| Formula | Symmetry | System | Theory | Remark | Result | measured |
|---|---|---|---|---|---|---|
| CdHfO$_{3}$ (cadmium hafnate) | R$\bar{3}$ | - | r²SCAN | - | calculated VBM–CBM gap 3.6 eV | - |
| TiRh7 | Fm-3m | -2% biaxial strain in the (110) plane | r²SCAN | doubtful | total energy per atom referenced to zero strain 20.47 meV/atom | - |
| RbMgAuTe$_{2}$ | I$\bar{4}$m2 | constrained to the RbMgAgTe$_{2}$ lattice | WC | - | calculated smallest valence-to-conduction band gap at the same k-point 0.823 eV | - |
| Ru$_{5}$Ni | Cmmm | - | HSE06 | - | density of states within about 0.2 eV of the Fermi energy 0.715 states/eV per atom | - |
| ZrTi$_{3}$Bi$_{2}$P$_{2}$ | P3m1 | - | r²SCAN | - | volume 20 Å³ per atom | - |
| CuPb$_{5}$ | P4/mmm | - | HSE06 | doubtful: it includes the strain energy of another functional's geometry | ΔE$_{f}$ 0.1 eV per atom | - |
| D022 CrNi$_{3}$ | - | - | PET-OMat-S (machine-learned potential) | - | ΔE$_{f}$ 0.0 eV per atom | - |
| Ba$_{4}$SrCdN$_{2}$Bi$_{2}$ | Cmmm | - | r²SCAN | - | ΔE$_{f}$ -0.9 eV per atom | - |
| Zr$_{4}$N$_{2}$O$_{5}$ | I4cm | (110) in-plane biaxial strain of +1% | MACE-MPA-0+D3(BJ) (machine-learned potential) | - | volume 12 Å³ per atom | - |
| YPdGa | P$\bar{6}$2m | (0001) in-plane biaxial strain of -1.6% | r²SCAN | - | strain along the (0001) plane normal 1.840 % | - |
| Na$_{2}$O (sodium monoxide) | R$\bar{3}$m | - | GGA-PBEsol | - | ΔE$_{f}$ -1.1 eV per atom | Na2O (Fm-3m): formation enthalpy -415.9 kJ/mol (298 K) |
| CuGaSiTe$_{4}$ | I$\bar{4}$ | constrained to the CuInSiTe$_{4}$ lattice | rSCAN | doubtful | hole effective mass m$_{h}$* harmonically averaged over directions 0.456 m_e | - |
| C9Si7 | P3m1 | - | SevenNet-l3i5 (machine-learned potential) | - | ΔE$_{f}$ 0.4 eV per atom | - |
| Li3PSe4 | Pmn21 | -1.6% biaxial strain in the (010) plane | r²SCAN | doubtful | hole effective mass m$_{h}$* harmonically averaged over directions 1.300 m_e | - |
| TiInF6 | R-3 | - | GGA-PBEsol | - | density of states within about 0.2 eV of the Fermi energy 0.692 states/eV per atom; spin polarization near E$_{F}$ 97.24 %; Hill-averaged shear modulus G$_{H}$ 22.07 GPa; Young's modulus (Voigt–Reuss–Hill average) 48.45 GPa; C$_{11}$ 43.28 GPa; C$_{12}$ -10.67 GPa | - |
| Os$_{2}$Sb$_{2}$TeS | P$\bar{1}$ | -3.6% axial strain along [010] at fixed cross-section | r²SCAN | - | electron band mass 0.53 m_e | - |
| VSnPtTe6 | Cm | - | HSE06 | - | net spin moment 0.2 μ_B/atom | - |
| Cs$_{4}$Ag$_{2}$PAs | Amm2 | (100) in-plane biaxial strain of -1.6% | r²SCAN | - | hole effective mass m$_{h}$* harmonically averaged over directions 1.062 m_e; total energy per atom referenced to zero strain 2.215 meV/atom; mean biaxial stress (tension positive) -0.595 GPa | - |
| LiCoC4O4 | P-43m | at 4 GPa | HSE06 | - | volume 16 Å³ per atom | - |
| AgCu8 | P-31m | +0.5% uniaxial strain along [1-100] | r²SCAN | - | total energy per atom referenced to zero strain 0.119 meV/atom; stress along the uniaxial loading direction (positive for tension) 0.829 GPa | - |
| AlVCl$_{4}$I$_{2}$ | C2/m | - | rVV10 | without LO-TO splitting | highest optical phonon frequency at Γ 387 cm^-1 | - |
| CrRh$_{6}$Ag | P4/mmm | - | PBEsol+SOC | - | density of states within about 0.2 eV of the Fermi energy 1.061 states/eV per atom; max. atomic spin moment m$_{s}$ 0.868 Bohr magnetons; largest magnitude of the atomic orbital moment μ$_{L}$ 0.011 Bohr magnetons | - |
| InRuNi2C | P4/mmm | - | HSE06 | without LO-TO splitting | highest optical phonon frequency at Γ 526 cm^-1 | - |
| Cd$_{3}$Hg$_{3}$Se$_{5}$Te | C2/m | - | GGA-PBEsol | - | volume 23 Å³ per atom | - |
| Li$_{2}$Tl$_{2}$SiS$_{6}$ | Cc | - | GGA-PBEsol | - | volume 22 Å³ per atom | - |
| Zr$_{3}$NO | R$\bar{3}$ | - | MACE-MPA-0 (machine-learned potential) | - | Hill-averaged shear modulus G$_{H}$ 84.80 GPa; Young's modulus (Voigt–Reuss–Hill average) 221.2 GPa; C$_{11}$ 304.9 GPa; C$_{12}$ 126.3 GPa; C$_{13}$ 135.3 GPa; C$_{33}$ 290.9 GPa | - |
| PtTi | P213 | - | r²SCAN | - | ΔE$_{f}$ -0.9 eV per atom | - |
| Hf$_{3}$Zr$_{2}$CrN$_{6}$ | P2/m | under uniaxial strain of +1% in the [100] direction | GGA-PBEsol | - | net spin moment 0.0 μ_B/atom | - |
| Cd$_{3}$Be$_{2}$Se$_{4}$Te | Imm2 | - | HSE06 | - | ΔE$_{f}$ -0.7 eV per atom | - |
| O3-sodium cobalt oxide | - | under uniaxial strain of -1% in the [1$\bar{1}$00] direction | GGA-PBEsol | - | volume 9 Å³ per atom | - |
| Ga$_{2}$AlPTe$_{3}$ | Cm | - | GGA-PBEsol | without LO-TO splitting | highest optical phonon frequency at Γ 383 cm^-1 | - |
| Ga$_{3}$In$_{2}$SbN$_{3}$As$_{3}$ | P31m | - | r²SCAN | - | ΔE$_{f}$ -0.1 eV per atom | - |